Calculated properties

At the binary-encounter-Bethe (BEB) theory on G0W0 levels//ωB97X-D3(BJ) level, gaseous TiCp(NMe2)3 (name: (cyclopentadienyl)tris(dimethylamido)titanium) (remark: not checked against measurements) shows a rate coefficient for ionization by electron impact (Maxwell–Boltzmann distribution, k_BT_e = 2 eV) of 2.1e-15 m³/s, a rate coefficient for ionization by electron impact (Maxwell–Boltzmann distribution, k_BT_e = 3 eV) of 1.3e-14 m³/s, a rate coefficient for ionization by electron impact (Maxwell–Boltzmann distribution, k_BT_e = 5 eV) of 7e-14 m³/s and a rate coefficient for ionization by electron impact (Maxwell–Boltzmann distribution, k_BT_e = 10 eV) of 3.3e-13 m³/s. At the binary-encounter-Bethe (BEB) theory on G0W0 levels//ωB97X-D3(BJ) level, gaseous SiS (name: silicon monosulfide) (remark: not checked against measurements) shows a rate coefficient for ionization by electron impact (Maxwell–Boltzmann distribution, k_BT_e = 2 eV) of 3.3e-16 m³/s, a rate coefficient for ionization by electron impact (Maxwell–Boltzmann distribution, k_BT_e = 3 eV) of 2.6e-15 m³/s, a rate coefficient for ionization by electron impact (Maxwell–Boltzmann distribution, k_BT_e = 5 eV) of 1.5e-14 m³/s and a rate coefficient for ionization by electron impact (Maxwell–Boltzmann distribution, k_BT_e = 10 eV) of 6.8e-14 m³/s. At the binary-encounter-Bethe (BEB) theory on G0W0 levels//ωB97X-D3(BJ) level, gaseous GeClBr3 (name: tribromochlorogermane) (remark: not checked against measurements) shows a rate coefficient for ionization by electron impact (Maxwell–Boltzmann distribution, k_BT_e = 2 eV) of 4.4e-16 m³/s, a rate coefficient for ionization by electron impact (Maxwell–Boltzmann distribution, k_BT_e = 3 eV) of 4.1e-15 m³/s, a rate coefficient for ionization by electron impact (Maxwell–Boltzmann distribution, k_BT_e = 5 eV) of 2.8e-14 m³/s and a rate coefficient for ionization by electron impact (Maxwell–Boltzmann distribution, k_BT_e = 10 eV) of 1.4e-13 m³/s. According to binary-encounter-Bethe (BEB) theory on G0W0 levels//ωB97X-D3(BJ), gaseous HfF2(NMe2)2 (name: bis(dimethylamido)difluorohafnium) (remark: not checked against measurements) has a rate coefficient for ionization by electron impact (Maxwell–Boltzmann distribution, k_BT_e = 2 eV) of 5.7e-16 m³/s, a rate coefficient for ionization by electron impact (Maxwell–Boltzmann distribution, k_BT_e = 3 eV) of 4.3e-15 m³/s, a rate coefficient for ionization by electron impact (Maxwell–Boltzmann distribution, k_BT_e = 5 eV) of 2.8e-14 m³/s and a rate coefficient for ionization by electron impact (Maxwell–Boltzmann distribution, k_BT_e = 10 eV) of 1.5e-13 m³/s. According to binary-encounter-Bethe (BEB) theory on G0W0 levels//ωB97X-D3(BJ), gaseous TeCl(OtBu) (name: (tert-butoxo)chlorotellurium) (remark: not checked against measurements) has a rate coefficient for ionization by electron impact (Maxwell–Boltzmann distribution, k_BT_e = 2 eV) of 8e-16 m³/s, a rate coefficient for ionization by electron impact (Maxwell–Boltzmann distribution, k_BT_e = 3 eV) of 5.5e-15 m³/s, a rate coefficient for ionization by electron impact (Maxwell–Boltzmann distribution, k_BT_e = 5 eV) of 3.3e-14 m³/s and a rate coefficient for ionization by electron impact (Maxwell–Boltzmann distribution, k_BT_e = 10 eV) of 1.6e-13 m³/s. According to binary-encounter-Bethe (BEB) theory on G0W0 levels//ωB97X-D3(BJ), gaseous TaEt (name: ethyltantalum) (remark: not checked against measurements) has a rate coefficient for ionization by electron impact (Maxwell–Boltzmann distribution, k_BT_e = 2 eV) of 2.4e-15 m³/s, a rate coefficient for ionization by electron impact (Maxwell–Boltzmann distribution, k_BT_e = 3 eV) of 1.1e-14 m³/s, a rate coefficient for ionization by electron impact (Maxwell–Boltzmann distribution, k_BT_e = 5 eV) of 4.1e-14 m³/s and a rate coefficient for ionization by electron impact (Maxwell–Boltzmann distribution, k_BT_e = 10 eV) of 1.4e-13 m³/s. According to binary-encounter-Bethe (BEB) theory on G0W0 levels//ωB97X-D3(BJ), gaseous NbF5(OMe2) (name: (dimethyl ether)pentafluoroniobium) (remark: not checked against measurements) has a rate coefficient for ionization by electron impact (Maxwell–Boltzmann distribution, k_BT_e = 2 eV) of 7.1e-17 m³/s, a rate coefficient for ionization by electron impact (Maxwell–Boltzmann distribution, k_BT_e = 3 eV) of 1e-15 m³/s, a rate coefficient for ionization by electron impact (Maxwell–Boltzmann distribution, k_BT_e = 5 eV) of 1.1e-14 m³/s and a rate coefficient for ionization by electron impact (Maxwell–Boltzmann distribution, k_BT_e = 10 eV) of 8e-14 m³/s. At the binary-encounter-Bethe (BEB) theory on G0W0 levels//ωB97X-D3(BJ) level, gaseous Ru(O)H (name: hydridooxoruthenium) (remark: not checked against measurements) shows a rate coefficient for ionization by electron impact (Maxwell–Boltzmann distribution, k_BT_e = 2 eV) of 3.4e-16 m³/s, a rate coefficient for ionization by electron impact (Maxwell–Boltzmann distribution, k_BT_e = 3 eV) of 2.4e-15 m³/s, a rate coefficient for ionization by electron impact (Maxwell–Boltzmann distribution, k_BT_e = 5 eV) of 1.4e-14 m³/s and a rate coefficient for ionization by electron impact (Maxwell–Boltzmann distribution, k_BT_e = 10 eV) of 6.3e-14 m³/s. According to binary-encounter-Bethe (BEB) theory on G0W0 levels//ωB97X-D3(BJ), gaseous ZnPh2 (name: diphenylzinc) (remark: not checked against measurements) has a rate coefficient for ionization by electron impact (Maxwell–Boltzmann distribution, k_BT_e = 2 eV) of 1.3e-15 m³/s, a rate coefficient for ionization by electron impact (Maxwell–Boltzmann distribution, k_BT_e = 3 eV) of 8.6e-15 m³/s, a rate coefficient for ionization by electron impact (Maxwell–Boltzmann distribution, k_BT_e = 5 eV) of 4.9e-14 m³/s and a rate coefficient for ionization by electron impact (Maxwell–Boltzmann distribution, k_BT_e = 10 eV) of 2.3e-13 m³/s. According to binary-encounter-Bethe (BEB) theory on G0W0 levels//ωB97X-D3(BJ), gaseous OsI3 (name: osmium triiodide) (remark: not checked against measurements) has a rate coefficient for ionization by electron impact (Maxwell–Boltzmann distribution, k_BT_e = 2 eV) of 1.4e-15 m³/s, a rate coefficient for ionization by electron impact (Maxwell–Boltzmann distribution, k_BT_e = 3 eV) of 9.5e-15 m³/s, a rate coefficient for ionization by electron impact (Maxwell–Boltzmann distribution, k_BT_e = 5 eV) of 5e-14 m³/s and a rate coefficient for ionization by electron impact (Maxwell–Boltzmann distribution, k_BT_e = 10 eV) of 2.1e-13 m³/s. At the binary-encounter-Bethe (BEB) theory on G0W0 levels//ωB97X-D3(BJ) level, gaseous Bi(SiH3)2 (name: bis(silyl)bismuth) (remark: not checked against measurements) shows a rate coefficient for ionization by electron impact (Maxwell–Boltzmann distribution, k_BT_e = 2 eV) of 9.9e-16 m³/s, a rate coefficient for ionization by electron impact (Maxwell–Boltzmann distribution, k_BT_e = 3 eV) of 6.4e-15 m³/s, a rate coefficient for ionization by electron impact (Maxwell–Boltzmann distribution, k_BT_e = 5 eV) of 3.3e-14 m³/s and a rate coefficient for ionization by electron impact (Maxwell–Boltzmann distribution, k_BT_e = 10 eV) of 1.4e-13 m³/s. At the binary-encounter-Bethe (BEB) theory on G0W0 levels//ωB97X-D3(BJ) level, gaseous FeI2 (name: iron diiodide) (remark: not checked against measurements) shows a rate coefficient for ionization by electron impact (Maxwell–Boltzmann distribution, k_BT_e = 2 eV) of 7.3e-16 m³/s, a rate coefficient for ionization by electron impact (Maxwell–Boltzmann distribution, k_BT_e = 3 eV) of 5.3e-15 m³/s, a rate coefficient for ionization by electron impact (Maxwell–Boltzmann distribution, k_BT_e = 5 eV) of 3e-14 m³/s and a rate coefficient for ionization by electron impact (Maxwell–Boltzmann distribution, k_BT_e = 10 eV) of 1.3e-13 m³/s. At the binary-encounter-Bethe (BEB) theory on G0W0 levels//ωB97X-D3(BJ) level, gaseous MeSH (name: methanethiol) (remark: not checked against measurements) shows a rate coefficient for ionization by electron impact (Maxwell–Boltzmann distribution, k_BT_e = 2 eV) of 2.6e-16 m³/s, a rate coefficient for ionization by electron impact (Maxwell–Boltzmann distribution, k_BT_e = 3 eV) of 1.9e-15 m³/s, a rate coefficient for ionization by electron impact (Maxwell–Boltzmann distribution, k_BT_e = 5 eV) of 1.2e-14 m³/s and a rate coefficient for ionization by electron impact (Maxwell–Boltzmann distribution, k_BT_e = 10 eV) of 5.7e-14 m³/s. According to binary-encounter-Bethe (BEB) theory on G0W0 levels//ωB97X-D3(BJ), gaseous GaCl2(NEtMe) (name: dichloro(ethylmethylamido)gallium) (remark: not checked against measurements) has a rate coefficient for ionization by electron impact (Maxwell–Boltzmann distribution, k_BT_e = 2 eV) of 4.2e-16 m³/s, a rate coefficient for ionization by electron impact (Maxwell–Boltzmann distribution, k_BT_e = 3 eV) of 3.7e-15 m³/s, a rate coefficient for ionization by electron impact (Maxwell–Boltzmann distribution, k_BT_e = 5 eV) of 2.6e-14 m³/s and a rate coefficient for ionization by electron impact (Maxwell–Boltzmann distribution, k_BT_e = 10 eV) of 1.4e-13 m³/s. At the binary-encounter-Bethe (BEB) theory on G0W0 levels//ωB97X-D3(BJ) level, gaseous ReO(NH2) (name: amidooxorhenium) (remark: not checked against measurements) shows a rate coefficient for ionization by electron impact (Maxwell–Boltzmann distribution, k_BT_e = 2 eV) of 7e-16 m³/s, a rate coefficient for ionization by electron impact (Maxwell–Boltzmann distribution, k_BT_e = 3 eV) of 4e-15 m³/s, a rate coefficient for ionization by electron impact (Maxwell–Boltzmann distribution, k_BT_e = 5 eV) of 2e-14 m³/s and a rate coefficient for ionization by electron impact (Maxwell–Boltzmann distribution, k_BT_e = 10 eV) of 8.5e-14 m³/s. According to binary-encounter-Bethe (BEB) theory on G0W0 levels//ωB97X-D3(BJ), gaseous GaEtCl2 (name: dichloro(ethyl)gallium) (remark: not checked against measurements) has a rate coefficient for ionization by electron impact (Maxwell–Boltzmann distribution, k_BT_e = 2 eV) of 2.7e-16 m³/s, a rate coefficient for ionization by electron impact (Maxwell–Boltzmann distribution, k_BT_e = 3 eV) of 2.7e-15 m³/s, a rate coefficient for ionization by electron impact (Maxwell–Boltzmann distribution, k_BT_e = 5 eV) of 1.9e-14 m³/s and a rate coefficient for ionization by electron impact (Maxwell–Boltzmann distribution, k_BT_e = 10 eV) of 1.1e-13 m³/s. According to binary-encounter-Bethe (BEB) theory on G0W0 levels//ωB97X-D3(BJ), gaseous ReCl5 (name: rhenium pentachloride) (remark: not checked against measurements) has a rate coefficient for ionization by electron impact (Maxwell–Boltzmann distribution, k_BT_e = 2 eV) of 4.7e-16 m³/s, a rate coefficient for ionization by electron impact (Maxwell–Boltzmann distribution, k_BT_e = 3 eV) of 4.3e-15 m³/s, a rate coefficient for ionization by electron impact (Maxwell–Boltzmann distribution, k_BT_e = 5 eV) of 3e-14 m³/s and a rate coefficient for ionization by electron impact (Maxwell–Boltzmann distribution, k_BT_e = 10 eV) of 1.6e-13 m³/s. At the binary-encounter-Bethe (BEB) theory on Hartree-Fock orbitals with an ωB97M-V threshold level, gaseous MoH5 (name: molybdenum pentahydride) (remark: not checked against measurements) shows a rate coefficient for ionization by electron impact (Maxwell–Boltzmann distribution, k_BT_e = 2 eV) of 2e-16 m³/s. According to binary-encounter-Bethe (BEB) theory on G0W0 levels//ωB97X-D3(BJ), gaseous PdMe2(PMe3) (name: dimethyl(trimethylphosphine)palladium) (remark: not checked against measurements) has a rate coefficient for ionization by electron impact (Maxwell–Boltzmann distribution, k_BT_e = 2 eV) of 1.5e-15 m³/s, a rate coefficient for ionization by electron impact (Maxwell–Boltzmann distribution, k_BT_e = 3 eV) of 9.2e-15 m³/s, a rate coefficient for ionization by electron impact (Maxwell–Boltzmann distribution, k_BT_e = 5 eV) of 4.9e-14 m³/s and a rate coefficient for ionization by electron impact (Maxwell–Boltzmann distribution, k_BT_e = 10 eV) of 2.2e-13 m³/s. At the binary-encounter-Bethe (BEB) theory on G0W0 levels//ωB97X-D3(BJ) level, gaseous NbI4 (name: niobium tetraiodide) (remark: not checked against measurements) shows a rate coefficient for ionization by electron impact (Maxwell–Boltzmann distribution, k_BT_e = 2 eV) of 1.7e-15 m³/s, a rate coefficient for ionization by electron impact (Maxwell–Boltzmann distribution, k_BT_e = 3 eV) of 1.1e-14 m³/s, a rate coefficient for ionization by electron impact (Maxwell–Boltzmann distribution, k_BT_e = 5 eV) of 6.1e-14 m³/s and a rate coefficient for ionization by electron impact (Maxwell–Boltzmann distribution, k_BT_e = 10 eV) of 2.5e-13 m³/s. At the binary-encounter-Bethe (BEB) theory on G0W0 levels//ωB97X-D3(BJ) level, gaseous SiH2(SMe2) (name: (dimethyl sulfide)dihydridosilicon) (remark: not checked against measurements) shows a rate coefficient for ionization by electron impact (Maxwell–Boltzmann distribution, k_BT_e = 2 eV) of 1.1e-15 m³/s, a rate coefficient for ionization by electron impact (Maxwell–Boltzmann distribution, k_BT_e = 3 eV) of 6.3e-15 m³/s, a rate coefficient for ionization by electron impact (Maxwell–Boltzmann distribution, k_BT_e = 5 eV) of 3.1e-14 m³/s and a rate coefficient for ionization by electron impact (Maxwell–Boltzmann distribution, k_BT_e = 10 eV) of 1.3e-13 m³/s. According to binary-encounter-Bethe (BEB) theory on G0W0 levels//ωB97X-D3(BJ), gaseous SiCl3(O2CH) (name: trichloro(formato)silane) (remark: not checked against measurements) has a rate coefficient for ionization by electron impact (Maxwell–Boltzmann distribution, k_BT_e = 2 eV) of 1.8e-16 m³/s, a rate coefficient for ionization by electron impact (Maxwell–Boltzmann distribution, k_BT_e = 3 eV) of 2.1e-15 m³/s, a rate coefficient for ionization by electron impact (Maxwell–Boltzmann distribution, k_BT_e = 5 eV) of 1.7e-14 m³/s and a rate coefficient for ionization by electron impact (Maxwell–Boltzmann distribution, k_BT_e = 10 eV) of 1e-13 m³/s. At the binary-encounter-Bethe (BEB) theory on G0W0 levels//ωB97X-D3(BJ) level, gaseous SnMe2(OMe)2 (name: dimethoxodimethyltin) (remark: not checked against measurements) shows a rate coefficient for ionization by electron impact (Maxwell–Boltzmann distribution, k_BT_e = 2 eV) of 4.1e-16 m³/s, a rate coefficient for ionization by electron impact (Maxwell–Boltzmann distribution, k_BT_e = 3 eV) of 3.6e-15 m³/s, a rate coefficient for ionization by electron impact (Maxwell–Boltzmann distribution, k_BT_e = 5 eV) of 2.5e-14 m³/s and a rate coefficient for ionization by electron impact (Maxwell–Boltzmann distribution, k_BT_e = 10 eV) of 1.3e-13 m³/s. According to binary-encounter-Bethe (BEB) theory on G0W0 levels//ωB97X-D3(BJ), gaseous As(OH)3 (name: trihydroxyarsine) (remark: not checked against measurements) has a rate coefficient for ionization by electron impact (Maxwell–Boltzmann distribution, k_BT_e = 2 eV) of 1.3e-16 m³/s, a rate coefficient for ionization by electron impact (Maxwell–Boltzmann distribution, k_BT_e = 3 eV) of 1.3e-15 m³/s, a rate coefficient for ionization by electron impact (Maxwell–Boltzmann distribution, k_BT_e = 5 eV) of 9.7e-15 m³/s and a rate coefficient for ionization by electron impact (Maxwell–Boltzmann distribution, k_BT_e = 10 eV) of 5.6e-14 m³/s. According to binary-encounter-Bethe (BEB) theory on G0W0 levels//ωB97X-D3(BJ), gaseous MoO(NMe2) (name: (dimethylamido)oxomolybdenum) (remark: not checked against measurements) has a rate coefficient for ionization by electron impact (Maxwell–Boltzmann distribution, k_BT_e = 2 eV) of 8.6e-16 m³/s, a rate coefficient for ionization by electron impact (Maxwell–Boltzmann distribution, k_BT_e = 3 eV) of 5.1e-15 m³/s, a rate coefficient for ionization by electron impact (Maxwell–Boltzmann distribution, k_BT_e = 5 eV) of 2.6e-14 m³/s and a rate coefficient for ionization by electron impact (Maxwell–Boltzmann distribution, k_BT_e = 10 eV) of 1.2e-13 m³/s. At the binary-encounter-Bethe (BEB) theory on G0W0 levels//ωB97X-D3(BJ) level, gaseous GaMe2(NMe3) (name: dimethyl(trimethylamine)gallium) (remark: not checked against measurements) shows a rate coefficient for ionization by electron impact (Maxwell–Boltzmann distribution, k_BT_e = 2 eV) of 1.6e-15 m³/s, a rate coefficient for ionization by electron impact (Maxwell–Boltzmann distribution, k_BT_e = 3 eV) of 7.8e-15 m³/s, a rate coefficient for ionization by electron impact (Maxwell–Boltzmann distribution, k_BT_e = 5 eV) of 3.7e-14 m³/s and a rate coefficient for ionization by electron impact (Maxwell–Boltzmann distribution, k_BT_e = 10 eV) of 1.7e-13 m³/s. According to binary-encounter-Bethe (BEB) theory on G0W0 levels//ωB97X-D3(BJ), gaseous SiMe(OMe)3 (name: trimethoxy(methyl)silane) (remark: not checked against measurements) has a rate coefficient for ionization by electron impact (Maxwell–Boltzmann distribution, k_BT_e = 2 eV) of 2.8e-16 m³/s, a rate coefficient for ionization by electron impact (Maxwell–Boltzmann distribution, k_BT_e = 3 eV) of 2.8e-15 m³/s, a rate coefficient for ionization by electron impact (Maxwell–Boltzmann distribution, k_BT_e = 5 eV) of 2.1e-14 m³/s and a rate coefficient for ionization by electron impact (Maxwell–Boltzmann distribution, k_BT_e = 10 eV) of 1.2e-13 m³/s. According to binary-encounter-Bethe (BEB) theory on G0W0 levels//ωB97X-D3(BJ), gaseous Sn(O2CH)2 (name: bis(formato)tin) (remark: not checked against measurements) has a rate coefficient for ionization by electron impact (Maxwell–Boltzmann distribution, k_BT_e = 2 eV) of 2.5e-16 m³/s, a rate coefficient for ionization by electron impact (Maxwell–Boltzmann distribution, k_BT_e = 3 eV) of 2.2e-15 m³/s, a rate coefficient for ionization by electron impact (Maxwell–Boltzmann distribution, k_BT_e = 5 eV) of 1.5e-14 m³/s and a rate coefficient for ionization by electron impact (Maxwell–Boltzmann distribution, k_BT_e = 10 eV) of 8.4e-14 m³/s. According to binary-encounter-Bethe (BEB) theory on G0W0 levels//ωB97X-D3(BJ), gaseous SeCl(NEt2) (name: chloro(diethylamido)selenium) (remark: not checked against measurements) has a rate coefficient for ionization by electron impact (Maxwell–Boltzmann distribution, k_BT_e = 2 eV) of 7.1e-16 m³/s, a rate coefficient for ionization by electron impact (Maxwell–Boltzmann distribution, k_BT_e = 3 eV) of 5.2e-15 m³/s, a rate coefficient for ionization by electron impact (Maxwell–Boltzmann distribution, k_BT_e = 5 eV) of 3.2e-14 m³/s and a rate coefficient for ionization by electron impact (Maxwell–Boltzmann distribution, k_BT_e = 10 eV) of 1.6e-13 m³/s. According to binary-encounter-Bethe (BEB) theory on G0W0 levels//ωB97X-D3(BJ), gaseous Sc(NH2)2 (name: diamidoscandium) (remark: not checked against measurements) has a rate coefficient for ionization by electron impact (Maxwell–Boltzmann distribution, k_BT_e = 2 eV) of 1.6e-15 m³/s, a rate coefficient for ionization by electron impact (Maxwell–Boltzmann distribution, k_BT_e = 3 eV) of 6.8e-15 m³/s, a rate coefficient for ionization by electron impact (Maxwell–Boltzmann distribution, k_BT_e = 5 eV) of 2.7e-14 m³/s and a rate coefficient for ionization by electron impact (Maxwell–Boltzmann distribution, k_BT_e = 10 eV) of 9.9e-14 m³/s. At the binary-encounter-Bethe (BEB) theory on G0W0 levels//ωB97X-D3(BJ) level, gaseous VCl3(NEt2) (name: trichloro(diethylamido)vanadium) (remark: not checked against measurements) shows a rate coefficient for ionization by electron impact (Maxwell–Boltzmann distribution, k_BT_e = 2 eV) of 5.3e-16 m³/s, a rate coefficient for ionization by electron impact (Maxwell–Boltzmann distribution, k_BT_e = 3 eV) of 4.9e-15 m³/s, a rate coefficient for ionization by electron impact (Maxwell–Boltzmann distribution, k_BT_e = 5 eV) of 3.5e-14 m³/s and a rate coefficient for ionization by electron impact (Maxwell–Boltzmann distribution, k_BT_e = 10 eV) of 1.9e-13 m³/s. At the binary-encounter-Bethe (BEB) theory on G0W0 levels//ωB97X-D3(BJ) level, gaseous Sn(OH)(acac) (name: (acetylacetonato)(hydroxo)tin) (remark: not checked against measurements) shows a rate coefficient for ionization by electron impact (Maxwell–Boltzmann distribution, k_BT_e = 2 eV) of 5.8e-16 m³/s, a rate coefficient for ionization by electron impact (Maxwell–Boltzmann distribution, k_BT_e = 3 eV) of 4.5e-15 m³/s, a rate coefficient for ionization by electron impact (Maxwell–Boltzmann distribution, k_BT_e = 5 eV) of 2.8e-14 m³/s and a rate coefficient for ionization by electron impact (Maxwell–Boltzmann distribution, k_BT_e = 10 eV) of 1.4e-13 m³/s.